Calculated properties

Zr2CrAg (P4/mmm) | PBEsol+DMFT | largest paramagnetic-state d-shell local moment at long times 0.537 Bohr magnetons | max. d-shell μ_inst 2.008 Bohr magnetons | mass enhancement m*/m 1.243